Simulation summary

Within HISS, Hf2TiSiC4 [P3m1] is found to have a mean electron mass of 0.56 electron masses.

Within DFT-PBEsol, a cerium-on-zirconium substitution (CeZr) in AlB2-type ZrB2 (site fraction 1/8) is found to have a substitution energy of 2.80 eV.

Within r²SCAN+rVV10, WCrCo2 [P4/mmm] is found to have a density of states within about 0.4 eV of the Fermi level of 0.771 states/eV per atom.

A neutral fluorine-site vacancy (VF) (site 1 of 3) in BaTiF5 [C2/c] (42 atoms per supercell, pure elements as reference) was studied in DFT-r2SCAN, where its defect formation energy equals 6.39 eV.

Within SCAN+rVV10, Sc3RhNi2 [P4/mmm] is found to have a density of states within about 0.2 eV of the Fermi level of 0.507 states/eV per atom.

The (110) face of ZrNb3C2N2 [P4/mmm] (11.1 Å thick) was studied in SG4 (remark: doubtful: it includes the strain energy of another functional's geometry), where its surface energy equals 1.58 J/m².

The (11-20) surface of Zn2STe [R3m] (6.1 Å film) was studied in HSE06@PBE, where its electron affinity equals 3.41 eV.

Pt substituting for Cu in Sc4ZrCu [P4/mmm] (1 in 4) was studied in r²SCAN+rVV10+SOC, where its density of states within about 0.4 eV of the Fermi level equals 1.205 states/eV per atom.

A (100) surface slab of Ta4WC5 (thickness ≈ 14 Å, indexed as {211} in the underlying cubic cell, Nb substituted for the outermost Ta) was studied in HISS, where its theoretical band gap equals 0.00 eV.

The (100) face of RbLiO [Pnma] (9.7 Å thick) was studied in DFT-r2SCAN, where its ionization potential equals 2.43 eV.

An indium-on-palladium substitution (InPd) (4-fold site) in Sc2IrPd3Si4 [C222] (site fraction 1/9) was studied in DFT-HSE06, where its density of states within about 0.4 eV of the Fermi level equals 0.329 states/eV per atom.

A neutral strontium-site vacancy (VSr) in SrZn2AlSi [I4mm] (cell size N_atoms = 25) was studied in DFT-PBEsol, where its density of states within about 0.4 eV of the Fermi level equals 0.294 states/eV per atom.